Calculated properties

## InGaPAs in P3m1, -3% uniaxial strain along [0001]
PBE+D3(BJ) results
minimum optical phonon frequency ω_min at the Γ point (imaginary modes negative): 45.31 1/cm

## Hf2WNbO8 in Cmmm
PET-OMat-S (machine-learned potential) results
minimum optical phonon frequency ω_min at the Γ point (imaginary modes negative): 81.88 1/cm

## wurtzite AlAs, +3.6% biaxial strain in the (10-10) plane, other dimensions held
GGA-PBEsol results
minimum optical phonon frequency ω_min at the Γ point (imaginary modes negative): 73.99 1/cm

## KLiH2O2 in C2
PBE+D3(BJ) results
minimum optical phonon frequency ω_min at the Γ point (imaginary modes negative): -168.9 1/cm

## cubic AuCuGaLi in F-43m
PET-OMat-S (machine-learned potential) results
minimum optical phonon frequency ω_min at the Γ point (imaginary modes negative): 101.4 1/cm

## Zn3SeTe2 in P3m1
PET-OMAD-S (machine-learned potential) results
minimum optical phonon frequency ω_min at the Γ point (imaginary modes negative): 38.72 1/cm

## β-BiI
r2SCAN+D3(BJ) results
minimum optical phonon frequency ω_min at the Γ point (imaginary modes negative): 21.22 1/cm

## Si2GeSn in P3m1
PET-OMAD-S (machine-learned potential) results
minimum optical phonon frequency ω_min at the Γ point (imaginary modes negative): 58.28 1/cm

## Ir2Si in P63/mmc
MACE-MPA-0 (machine-learned potential) results
minimum optical phonon frequency ω_min at the Γ point (imaginary modes negative): -181.2 1/cm

## GaAl3B2N6 in P3m1
PET-MAD-S 1.6 (machine-learned potential) results
minimum optical phonon frequency ω_min at the Γ point (imaginary modes negative): 104.8 1/cm

## tetragonal Mg2SSe in P4/mmm, +1.5% uniaxial strain along [110]
r²SCAN results
minimum optical phonon frequency ω_min at the Γ point (imaginary modes negative): 94.30 1/cm

## tetragonal CHfN2Zr2 in I4/mmm
SevenNet-l3i5 (machine-learned potential) results
minimum optical phonon frequency ω_min at the Γ point (imaginary modes negative): 133.6 1/cm

## tetragonal HgS4Zn3 in P-4m2, -2.4% biaxial strain in the (001) plane
Stillinger-Weber (force field) results
minimum optical phonon frequency ω_min at the Γ point (imaginary modes negative): 55.19 1/cm

## Li6O2ClBr in P4/mmm
GGA-PBEsol results
minimum optical phonon frequency ω_min at the Γ point (imaginary modes negative): 111.9 1/cm
mean high-frequency relative permittivity: 3.464
directionally averaged long-wavelength refractive index: 1.861
birefringence (n_e − n_o): -0.004

## rhombohedral Cd2IP in R3m
PBE+D3(BJ) results
minimum optical phonon frequency ω_min at the Γ point (imaginary modes negative): 33.12 1/cm

## K4ZnBiAs in R3m, +1% biaxial strain in the (10-10) plane
GGA-PBE results
minimum optical phonon frequency ω_min at the Γ point (imaginary modes negative): 25.84 1/cm